First-principles data

Within DFT (LDA), the (100) surface plane of Pt5Cu4 in I4/mmm (16.1-Å-thick slab) is found to have a workfunction of 5.17 eV.

The (001) surface of Ta2Al in I41/amd (12.9 Å film) was studied in DFT-HSE06, where its workfunction equals 4.58 eV.

The (100) surface plane of V5Ir in Cmmm (8.5-Å-thick slab) was studied in vdW-DF2, where its workfunction equals 5.01 eV.

Within DFT-PBEsol, the (100) surface of Hf2TiIrO8 in Cmm2 (10.0 Å film) (remark: doubtful) is found to have a workfunction of 6.17 eV.

The (100) surface plane of Ti8ZnSb2 in C2/m (13.5-Å-thick slab) was studied in DFT-HSE06, where its workfunction equals 4.14 eV.

The (001) surface plane of YRh4Ge2 in P42/mnm (3.8-Å-thick slab) was studied in DFT-PBEsol, where its workfunction equals 4.52 eV.

Within DFT-r2SCAN, the (10-10) surface plane of Sc2Mn3Ge in P63/mmc (8.5-Å-thick slab) (remark: doubtful) is found to have a workfunction of 3.34 eV.

Within r2SCAN+D3(BJ), the (010) surface of Zr5In in Cmmm (20.4 Å film) is found to have a workfunction of 3.86 eV.

The (110) surface plane of MgLa2 in P4/mmm (5.3-Å-thick slab) was studied in DFT-PBEsol, where its workfunction equals 3.15 eV.

The (110) surface of Sc4PtIn3 in P4/mmm (11.4 Å film) was studied in BEEF-vdW, where its workfunction equals 3.90 eV.

The (100) surface plane of BaGaSbF in P4/nmm (7.2-Å-thick slab) was studied in TM (remark: doubtful), where its workfunction equals 3.01 eV.

The (001) surface plane of Pd2Au2AgCu2 in C2/m (11.8-Å-thick slab) was studied in DFT-HSE06, where its workfunction equals 4.66 eV.

Within HISS, the (110) surface of NbPt2 in Immm (6.8 Å film) is found to have a workfunction of 4.84 eV.

Within DFT-PBEsol, the (110) surface plane of VIrCoAl in F-43m (8.3-Å-thick slab) is found to have a workfunction of 4.88 eV.

The (110) surface plane of PtAu3 in Pmmm (9.3-Å-thick slab) was studied in DFT-r2SCAN, where its workfunction equals 5.41 eV.

Within HISS+SOC, a film, in (101) orientation, of Sc2O (approximately 12 Å thick) is found to have a workfunction of 3.16 eV.